First-principles data

| crystal | symmetry | system | theory | remark | result |
|---|---|---|---|---|---|
| trigonal PbZnSSe | P3m1 | uniaxial strain ε = -1.5% along [1-100] | vdW-DF2 | doubtful: the gap is so narrow that the bands may be inverted | mh* (harmonic average over directions) 0.334 m_e |
| tetragonal BeTeO4 | I-4 | - | DFT-LDA | - | mh* (harmonic average over directions) 2.246 m_e |
| monoclinic ordered Ge0.25Si0.75O2 | C2/m | biaxially strained by -0.75% in the (100) plane | DFT-LDA | - | mh* (harmonic average over directions) 1.293 m_e |
| orthorhombic GeF2 | P212121 | - | DFT-LDA | - | mh* (harmonic average over directions) 2.368 m_e |
| MgScGaO4 | R3m | - | GGA-PBEsol | - | mh* (harmonic average over directions) 1.440 m_e |
| HfGe5N8 | I-4 | - | r²SCAN | - | mh* (harmonic average over directions) 1.087 m_e |
| monoclinic ordered SnS0.75Se1.25 | Cm | biaxially strained by +2% in the (100) plane | PBE+D3(BJ) | doubtful | mh* (harmonic average over directions) 0.687 m_e |
| SnGeBi4Te8 | - | sheet | GLLB-SC | - | mh* (harmonic average over directions) 0.575 m_e |
| orthorhombic SnGe2N4 | Imma | biaxially strained by +0.75% in the (001) plane | GGA-PBE | - | mh* (harmonic average over directions) 0.728 m_e; strain energy Es 1.184 meV/atom; average in-plane stress (tensile positive) 2.357 GPa |
| WMoO6 | Pmm2 | +0.5% biaxial strain in the (010) plane | GGA-PBE | doubtful: the gap is so narrow that the bands may be inverted | mh* (harmonic average over directions) 1.695 m_e |
| orthorhombic ordered Hf0.25Zr0.75O2 | C222 | - | GGA-PBEsol | doubtful | mh* (harmonic average over directions) 1.148 m_e |
| rhombohedral MgInAlO4 | R3m | - | PBE+D4 | - | mh* (harmonic average over directions) 2.634 m_e |